Computed values

crystal  symmetry  case  functional  remark  result
TiSbTe  P4/nmm, tetragonal  -  r²SCAN  -  E_form -0.41 eV/atom
LiCa2Mg2AlN4  P21/c  -  DD-r2SCANH  -  calculated bandgap 4.45 eV
In3GaTe4  I-42m  -  HSE06  -  calculated lowest direct bandgap 0.15 eV
Li2SrOsSi  P4/nmm, tetragonal  -  r²SCAN  -  net magnetic moment μ 0.00 μ_B/atom
Ru3Zn  C2/m, monoclinic  -  r²SCAN  -  average volume per atom 13.6 A^3/atom
Li3Ta8Os3Ir5Sn5Ge3  Pmm2  (103) surface  r²SCAN  may be polar  surface formation energy 2.13 J/m²
Ta2PtC  P63/mmc, hexagonal  -  r²SCAN  -  calculated bandgap 0.00 eV
SrPd5  P6/mmm, hexagonal  -  r²SCAN  -  bulk modulus B0 121 GPa
LaPd6Sn  P4/mmm, tetragonal  -  r²SCAN  -  crystallographic density Dx 10.76 g/cc; decomposition energy ΔEd (compound minus competing phases) 19 meV/atom; energy of cohesion 4.62 eV/atom; DOS at the Fermi level 0.24 per eV per atom
ordered Sn1.5Ge0.5O3  R3, rhombohedral  -  r²SCAN  -  bulk modulus B0 33 GPa
Sc18Hf4Zn41  P3  -  r²SCAN  -  shear elastic modulus 57 GPa; E 142 GPa
Zr2Ni12P7  P-6  -  r²SCAN  -  E_form -0.78 eV/atom
Mg3Cd4Zn8SnSe16  Pm, monoclinic  -  HSEsol  -  E_form -0.85 eV/atom
Pd2RhSbTe2  Pnma, orthorhombic  -  PBEsol  -  crystallographic density Dx 9.41 g/cc; decomposition energy ΔEd (compound minus competing phases) 57 meV/atom; DOS at the Fermi level 0.46 per eV per atom
Y2Sn(CN2)4  P21/m, monoclinic  -  HSE06  -  calculated lowest direct bandgap 2.75 eV
LiW4Si9P15  P-3m1  no spin  r2SCAN+rVV10  -  E_form -0.28 eV/atom
ditungsten nitride  P63/mmc, hexagonal  -  r²SCAN  -  bulk modulus B0 375 GPa
Ni7Ga16SeS32  C2/m, monoclinic  -  HSE06  -  calculated bandgap 1.17 eV
Na2SrTeI2  Pmmn  (001) surface, against: InP  HSE06, as a correction to r2SCAN+rVV10  -  ionisation potential at the HSE06 level 5.13 eV; E_vac − EC (HSE06) 1.79 eV
Na4Ag2MnCl8  Pmmm, orthorhombic  -  r2SCAN+rVV10  the magnetic order is undecided  net magnetic moment μ 0.33 μ_B/atom
(01-1) LiTl11Pa4F32 surface  P1, triclinic  -  r²SCAN  -  surface formation energy 0.16 J/m²
Cu2SiTe3  Cc, monoclinic  -  HSE06  -  average volume per atom 26.3 A^3/atom
(11-20) NiCu4Ge surface  P-3m1, trigonal  non-spin-polarized  r²SCAN  -  electron work function 4.86 eV
MgAl2GeP4  Pc, monoclinic  -  r²SCAN  -  shear elastic modulus 42 GPa; E 107 GPa
Nd2Zn2I  P63/mmc, hexagonal  -  r2SCAN+rVV10  4f moments left out; the magnetic order is undecided  highest magnetic moment on any atom 0.15 μ_B; μ0M 0.07 T; absolute spin polarisation at the Fermi level 26 %; energy gain of the FM state over the most stable alternative spin configuration 2 meV per magnetic atom
beta-SO3  P21/c  (10-3) surface  r²SCAN  -  surface formation energy 0.03 J/m²
MgHgAs4  F222  -  r²SCAN  -  average volume per atom 25.1 A^3/atom
SbSi3N3  P63mc, hexagonal  -  G0W0@r2SCAN  -  bandgap calculated with G0W0 2.82 eV
(01-12) PtSnI6 surface  R-3, rhombohedral  -  r2SCAN+rVV10  -  surface formation energy 0.22 J/m²
pyrochlore gadolinium hafnate  -  -  r²SCAN  -  minimum optical phonon frequency at q = 0 36 cm⁻¹
Na2SiH6  P42/mnm, tetragonal  -  r²SCAN  -  net magnetic moment μ 0.00 μ_B/atom
CaGeAs  P4/nmm  -  r2SCAN+rVV10  -  E_form -0.76 eV/atom